formula	symmetry	system	observed	theory	remark	result
MgVF₆(101) surface	P1̄, No. 2	terminated by F over 2 F, from the bulk band edges	-	HSE06	-	electron affinity 5.94 eV
SO3	P21/c	(001) surface, ending in O over O and SO, from the bulk band edges	-	HSE06	-	ionization energy 10.59 eV
ScAl₃N₄(111̄) surface	Cm, No. 8	terminated by Al₂N₂ over ScAlN₂ and, on the other side, terminated by ScAlN₂ over Al₂N₂	-	r2SCAN	-	mean surface energy 1.86 J/m²; filled surface states above valence top 0.67 eV; empty surface states below conduction bottom 1.54 eV; mean tensile surface stress averaged over directions -0.6 N/m
Ca2ScSbO6	P21/c	(010) surface, ending in 2 O over Ca, from the bulk band edges	-	HSE06	-	ionization energy 7.86 eV
CaAgP	P6̄2m, No. 189	Ca-site Cr (Cr_Ca)	-	r2SCAN with HSE06 band edges	-	unpaired electrons (charge 0) 4; unpaired electrons (charge -1) 5
MgZn₃F₈(010) surface	Cm, No. 8	terminated by MgZn₃F₈ over MgZn₃F₈	-	r2SCAN	-	outer atoms move out from slab middle (Mg) -0.10 Å; outer atoms move out from slab middle (Zn) -0.05 Å
CaB₆O₁₀	P2₁/c, No. 14	paired B-on-Ca and Ca-on-B antisites, charge: 0	-	r2SCAN	ends as another defect, in which an exchanged atom lies far from the site that it was given	energy to exchange two nearby atoms 4.78 eV
β-ZnP₂	-	P-site S (S_P), site 4e at 0.38 0.57 0.72	-	r2SCAN with HSE06 band edges	-	emission width at 300 K (electron capture at charge +1) 0.30 eV
β-BaCu₄S₃	-	Cu-site Co (Co_Cu), site 8f at 0 0.5 0.13	-	HSE06	The perfect crystal gains by a distortion that a defect or a carrier set off in another calculation, so it is probably unstable at 0 K, and these numbers are for the undistorted form	transition level above valence band (+1/0) 0.36 eV; transition level below conduction band (+1/0) 0.52 eV
Ti₂O₃	P1̄, No. 2	-	Ti2O3 (R-3c): formation enthalpy -1536 kJ/mol (298 K)	r2SCAN+U	-	formation energy -3.13 eV/atom
ZnO	-	F–Na defect pair (F_O–Na_Zn)	-	HSE06	-	net spin moment (charge 0) 0 μB
DyZn₂(101) surface	Imma, No. 74	terminated by Dy over Dy	-	r2SCAN	-	work function 2.89 eV